Computed values

Crystal	Symmetry	Case	Theory	Remark	Spin density integrated over the atom's Voronoi cell [electrons]
ordered Hf0.5Zr0.5O2	Pc, no. 7	H–Ta defect pair (H_i–Ta_Hf), polar orthorhombic phase, Hf and Zr in alternate (001) planes, charge -1, spin 1/2, about C1 symmetry, nucleus: Ta with 1 H at 1.82 Å and 7 O at 2.01 to 2.75 Å, part of the defect and with the most spin	DD-PBE0 on HSE06 geometries	-	0.653
ferroelectric orthorhombic HfO2	-	F–F defect pair (F_O–F_O), charge -1, spin 1/2, on the O site with 3 Hf at a mean 2.10 Å and the O site with 4 Hf at a mean 2.18 Å, about C1 symmetry, nucleus: F with 3 Hf at 2.19 to 2.35 Å, 1 F at 2.24 Å and 3 O at 2.40 to 2.47 Å, part of the defect, 5.13 Å from the atom with the most spin	PBEsol on HSE06 geometries	this charge is never the stable one; the electron may be partly the host's own	0.001
4H-SiC	-	defect pair of H at an interstitial site and a substitutional vanadium impurity at the Si site, 4H polytype, charge -2, spin 1, on the quasi-cubic site of Si, about Cs symmetry, nucleus: Si with 4 C at 1.84 to 1.96 Å and 1 H at 1.86 Å, 2.97 Å from the atom with the most spin	PBEsol on HSE06 geometries	-	0.011
Si	-	Te–Ga defect pair (Te_Si–Ga_Si), charge 0, spin 1/2, about C3v symmetry, nucleus: Si with 4 Si at 2.35 to 2.36 Å, 5.77 Å from the atom with the most spin, mean of 6 alike	PBEsol on HSE06 geometries	the cell is far too small for this state; sensitive to the k-mesh	0.006